Calculated properties

1T-Nb₂CS₂; DFT (LDA) (remark: doubtful: it includes the strain energy of another functional's geometry); heat of formation -1.11 eV per atom
TaMo₃S₅Te₃ [Pm], neutral vacancy on the S sublattice (site 4 of 5), 24-atom cell; PBE+D3(BJ); DOS near E_F (about ±0.4 eV) 0.289 states/eV per atom